Simulation summary

- rhombohedral NiGa₂SnO₆(112̄0) in R3, no. 146, terminated by O over O and O, from the bulk band edges: HSE electron affinity (EA) 5.36 eV
- Al4SiC4 in P63mc, B on C's site, site 2b at 1/3 2/3 0.21, in the growth that favours it most: r2SCAN with HSE06 band edges (remark: further charges may be stable) E_form (EF at midgap) 1.04 eV
- orthorhombic Mg₂PdO₄(110) in Cmmm, no. 65, terminated by half a layer of Mg over 2 O: r²SCAN surface energy per unit area 1.51 J/m2
- rhombohedral GaAl₇O₁₂ in R3̄, no. 148, Ga vacancy defect: r2SCAN with HSE06 band edges ZPL (e⁻ capture at q = -2) 4.04 eV, E_rel (e⁻ capture at q = -2) 1.48 eV, avg. phonon energy (e⁻ capture at q = -2) 81 meV, lower bound on the HR factor for electron capture at charge -2 18.3, classical barrier height Eb for radiationless electron capture at defect charge -2 1.11 eV, emission maximum assuming radiative electron capture by a center of charge -2 2.56 eV
- orthorhombic ZrWMo(101) in Imma, no. 74, terminated by W₂Mo over Zr: r²SCAN workfunction 4.76 eV
- rubidium bromide, migration of the Rb vacancy, rock-salt, charge state -1: RPA+ on r2SCAN's orbitals migration barrier for a nearest-neighbor hop of 4.90 Å 0.67 eV
- triclinic C₁₆H₁₃ClO₂S in P1̄, no. 2, F on the O site, on the 2i (0.31, 0.68, 0.3) site: r2SCAN+rVV10 with HSE06 band edges (+/0) defect level above the top of the valence band 0.72 eV, (+/0) defect level below the bottom of the conduction band 2.76 eV, (0/-) defect level above the top of the valence band 1.68 eV, (0/-) defect level below the bottom of the conduction band 1.80 eV
- monoclinic Sr₄BiI₅ in C2/m, no. 12, Li on the Sr site, on the 4i (0.5, 0, 0.76) site: r2SCAN+rVV10 with HSE06 band edges (remark: further charges may be stable) (0/-) defect level above the top of the valence band 0.56 eV, (0/-) defect level below the bottom of the conduction band 1.42 eV
- hexagonal SrPtAs(101̄0) in P6₃/mmc, no. 194, terminated by As (out of PtAs) over Pt (out of PtAs) and 2 Sr: r²SCAN surface energy per unit area 1.05 J/m2
- Cu₂SiSe₂.₂₅S₀.₇₅ in Cc, no. 9, random substitutional alloy: r²SCAN E_form -0.40 eV atom⁻¹
- orthorhombic SrBiO₂Br in Cmcm, no. 63, O vacancy defect: r2SCAN with HSE06 band edges (remark: further charges may be stable) (2+/0) defect level above the top of the valence band 2.06 eV, (2+/0) defect level below the bottom of the conduction band 2.19 eV, (0/-) defect level above the top of the valence band 3.91 eV, (0/-) defect level below the bottom of the conduction band 0.34 eV
- triclinic C₈H₇CoN₃O₂S₂(010) in P1̄, no. 2, terminated by H (out of HN) over H, S, half a layer of C, H (out of CH₂), CHO (out of C₃HO), 2 C (out of C₃HO), N, CH (out of CH₂), half a layer of C, H, N (out of HN) and CS, from the bulk band edges: r2SCAN+rVV10 IP 5.54 eV